First-principles data

We ran r2SCAN+rVV10 on the etch step Cl2(g) → Cl (on 1 As) + Cl (on 1 Ga) (Cl2 breaking its Cl-Cl bond) on unpassivated In₀.₅Ga₀.₅As(110) surface (1.46 nm² slab model) (remark: the alloy is an ordered stand-in) and found that its TS bond distance of the Cl–Cl bond cleaved in the reaction is 2.41 angstrom.

When the etch step Cl2(g) → Cl (held as an anion, near the surface but with no covalent bond to it) + Cl (on the site's own Si and its neighbour Ge), with the surface's Si-Ge parted (the first reaction of Cl2 near the Si-Ge back bond of (*Ge)2(*GeCl)SiCl; Ge in place of three of the site's Si neighbours) on Cl-terminated Si(100)-(2×1) (one Cl per dimer atom) (1.18 nm² slab model) is calculated with r2SCAN+rVV10, the TS bond distance of the Cl–Cl bond cleaved in the reaction is 2.11 angstrom.